DFT results

## InGaNAs (Cm)
GGA-PBE results
remark: doubtful
N(E) within ~0.2 eV of EF: 0.374 states/eV per atom

## Cu₃Co (Cmmm)
GGA-PBE results
N(E) within ~0.2 eV of EF: 0.679 states/eV per atom
average band velocity magnitude at EF: 3.450 10⁵ m/s
spin polarization P close to the Fermi level: -48.46 %
highest spin magnetic moment among all atomic sites: 1.331 μ_B

## Pd₂Ir₂Si₃Ge (Pm)
MS2 results
N(E) within ~0.2 eV of EF: 0.174 states/eV per atom

## Zr2Ga3Al3 (I-4m2), +1.6% biaxial strain in the (001) plane, other dimensions held
r²SCAN results
N(E) within ~0.2 eV of EF: 0.258 states/eV per atom

## NbTi₉ (P-6m2), under 10 GPa pressure
r²SCAN results
N(E) within ~0.2 eV of EF: 1.008 states/eV per atom

## vanadium(IV) sulfide, sheet, uniaxial strain εyy = +3%, y in-plane and ⊥ shortest lattice vector
GGA-PBEsol results
remark: doubtful
N(E) within ~0.2 eV of EF: 0.426 states/eV per atom

## cobalt monosilicide (Pmmn)
GGA-PBE results
N(E) within ~0.2 eV of EF: 0.709 states/eV per atom
average band velocity magnitude at EF: 2.598 10⁵ m/s
spin polarization P close to the Fermi level: 13.04 %
highest spin magnetic moment among all atomic sites: 0.332 μ_B

## Co₅Ru (P2/m), ε_[010] = -1%, uniaxial
GGA-PBE results
N(E) within ~0.2 eV of EF: 1.398 states/eV per atom
spin polarization P close to the Fermi level: -44.89 %
highest spin magnetic moment among all atomic sites: 1.727 μ_B
strain-induced change in total energy: 1.034 meV per atom
uniaxial stress (tension positive): -2.905 GPa

## PtHf₃ (P6₃/mmc), under 5 GPa pressure
optB88-vdW results
N(E) within ~0.2 eV of EF: 1.008 states/eV per atom

## Mg₂Ag₂CO (R3m)
GGA-PBEsol results
N(E) within ~0.2 eV of EF: 0.291 states/eV per atom

## SnInAu₆ (Pmm2), constrained to the Cu₆InSn lattice
revPBE results
remark: doubtful
N(E) within ~0.2 eV of EF: 0.309 states/eV per atom

## Pb2NI (R-3m)
r²SCAN results
N(E) within ~0.2 eV of EF: 0.097 states/eV per atom

## GaScTe₂H₂ (Pmm2)
optB88-vdW results
remark: doubtful: the k-mesh, or the interpolation on it, may be too coarse
N(E) within ~0.2 eV of EF: 0.210 states/eV per atom

## YRu3Si2 (P6/mmm), on the lattice of YRu3Al2
GGA-PBE results
N(E) within ~0.2 eV of EF: 0.983 states/eV per atom
highest spin magnetic moment among all atomic sites: 0.000 μ_B

## SnGe6Pb (P3m1)
r²SCAN results
N(E) within ~0.2 eV of EF: 0.083 states/eV per atom

## BiNiEr (F-43m), constrained to the ScNiBi lattice
r²SCAN results
remark: doubtful
N(E) within ~0.2 eV of EF: 0.365 states/eV per atom
spin polarization P close to the Fermi level: -81.79 %